DFT results

crystal	case	functional	remark	E_sol (from rutile TiO₂, releasing m-HfO₂) [eV per Ti]	vacuum-level offset of the doped film minus that of the undoped film (dopant-side face relative to the opposite face) [eV]
a free-standing (111) film of 6 cation layers cut from monoclinic (P21/c) Hf0.5Zr0.5O2	Hf and Zr in alternate planes, bare, doped with 1 Ti for Hf per 49 Å² cell, dopants in the outermost cation layer	LDA on r2SCAN+rVV10 geometries	not checked against measurements	-0.110	0.23